Computed values

* CoAuSe2 (R-3m): DFT-r2SCAN electric field gradient (EFG) Vzz at gold nuclei -40.4 ×10²¹ V/m², (Vxx − Vyy)/Vzz at the Au site 0.00
* Sr6PtZn2 (P2_1/c): DFT-r2SCAN electric field gradient (EFG) Vzz at platinum nuclei 3.55 ×10²¹ V/m², (Vxx − Vyy)/Vzz at the Pt site 0.63, electric field gradient (EFG) Vzz at zinc nuclei -2.22 ×10²¹ V/m², (Vxx − Vyy)/Vzz at the Zn site 0.42, magnitude of the Zn quadrupole coupling constant 6.54 MHz, max. NQR freq. (Zn) 1.90 MHz
* Ga2BiAs (I-42d): r²SCAN+rVV10 electric field gradient (EFG) Vzz at bismuth nuclei -1.72 ×10²¹ V/m²
* ScPtZn11 (C2/m): DFT-r2SCAN electric field gradient (EFG) Vzz at platinum nuclei -2.83 ×10²¹ V/m², (Vxx − Vyy)/Vzz at the Pt site 0.06
* Ca2LaSn (P4/mmm): DFT-r2SCAN electric field gradient (EFG) Vzz at calcium nuclei 0.68 ×10²¹ V/m², (Vxx − Vyy)/Vzz at the Ca site 0.36, magnitude of the Ca quadrupole coupling constant 0.674 MHz, max. NQR freq. (Ca) 0.143 MHz, electric field gradient (EFG) Vzz at lanthanum nuclei 8.17 ×10²¹ V/m², (Vxx − Vyy)/Vzz at the La site 0.00
* SrPt2Cd4 (P4_2/mnm): DFT-r2SCAN electric field gradient (EFG) Vzz at platinum nuclei 21.4 ×10²¹ V/m², (Vxx − Vyy)/Vzz at the Pt site 0.31
* LaPt4Bi (F-43m): DFT-r2SCAN electric field gradient (EFG) Vzz at platinum nuclei -27.8 ×10²¹ V/m², (Vxx − Vyy)/Vzz at the Pt site 0.00
* Rb2HgBrCl3 (Immm): r²SCAN+rVV10 electric field gradient (EFG) Vzz at mercury nuclei -8.78 ×10²¹ V/m², (Vxx − Vyy)/Vzz at the Hg site 0.19
* K2AuAlCl6 (C2): r²SCAN+rVV10 electric field gradient (EFG) Vzz at gold nuclei -42.3 ×10²¹ V/m², (Vxx − Vyy)/Vzz at the Au site 0.00
* Sc3Mg3PtAu2 (P-62m): DFT-r2SCAN electric field gradient (EFG) Vzz at platinum nuclei 7.40 ×10²¹ V/m², (Vxx − Vyy)/Vzz at the Pt site 0.00, electric field gradient (EFG) Vzz at gold nuclei -2.91 ×10²¹ V/m², (Vxx − Vyy)/Vzz at the Au site 0.00
* WMnCoIr (Pmmm): DFT-r2SCAN electric field gradient (EFG) Vzz at tungsten nuclei 5.29 ×10²¹ V/m², (Vxx − Vyy)/Vzz at the W site 0.96
* SrIrIn3 (Pnma): DFT-r2SCAN electric field gradient (EFG) Vzz at iridium nuclei -3.50 ×10²¹ V/m², (Vxx − Vyy)/Vzz at the Ir site 0.98
* RbMgHgBr5 (C2/c): r²SCAN+rVV10 electric field gradient (EFG) Vzz at mercury nuclei -8.98 ×10²¹ V/m², (Vxx − Vyy)/Vzz at the Hg site 0.74, magnitude of the Hg quadrupole coupling constant 84.0 MHz, max. NQR freq. (Hg) 45.7 MHz
* Na2CuAuTe2 (P-6m2): r²SCAN+rVV10 electric field gradient (EFG) Vzz at gold nuclei 39.6 ×10²¹ V/m², (Vxx − Vyy)/Vzz at the Au site 0.00, magnitude of the Au quadrupole coupling constant 524 MHz, max. NQR freq. (Au) 262 MHz
* MnAg2Au (Pmm2): DFT-r2SCAN electric field gradient (EFG) Vzz at gold nuclei -6.63 ×10²¹ V/m², (Vxx − Vyy)/Vzz at the Au site 0.31
* Ca2AuGa (Amm2): DFT-r2SCAN electric field gradient (EFG) Vzz at gold nuclei -28.4 ×10²¹ V/m², (Vxx − Vyy)/Vzz at the Au site 0.87, magnitude of the Au quadrupole coupling constant 376 MHz, max. NQR freq. (Au) 211 MHz